Computed values

Ti2CoNiSi2 [Pmn21], (100) surface, 7.3 Å film by PBEsol => work function 4.52 eV